{"formula": "vacant O site near the boundary between non-crystalline Al2O3 and non-crystalline In3GaZn2O8", "case": "4.2 Å into the amorphous In3GaZn2O8 from interface 2, at a site bonded to 3 In", "xc": "HSE06", "remark": "one site in one model; a metastable level; the glass itself may hold the carrier; this method missed its lab check; includes rebonding", "charge transition level above the a-In3GaZn2O8 VBM for +1 → 0, at the fixed geometry of the initial charge state [eV]": 2.75, "relaxation energy after the vertical transition from charge +1 to 0 [eV]": 0.78, "charge transition level above the a-In3GaZn2O8 VBM for 0 → +1, at the fixed geometry of the initial charge state [eV]": 0.84, "relaxation energy after the vertical transition from charge 0 to +1 [eV]": 1.13, "ΔQ (+1/0) [amu^½ Å]": 13.1}
{"formula": "step ZnCl(ad) + H(ad) → HCl(ad) + Zn(ad) on the Ir (111) facet", "xc": "rev-vdW-DF2", "remark": "this method missed its lab check; no saddle was found on the path", "Ea along the proposed path (from separately adsorbed reactants) [eV]": 1.37}